With r²SCAN+D4, we obtain for VTe₂(0001) surface (P3̄m1, No. 164) a surface energy of 0.16 J/m2.